Computed values

With HSE06, we obtain for Sn on Mg's site in Mg3CdTe4 in P-43m (an ordered alloy) a nearest-neighbor Sn-Te distance (charge state +2) of 2.77 angstrom, a Δr(Sn) from the lattice site, q = +2 of 0.01 angstrom, a nearest-neighbor Sn-Te distance (charge state 0) of 3.05 angstrom and a Δr(Sn) from the lattice site, q = 0 of 0.04 angstrom.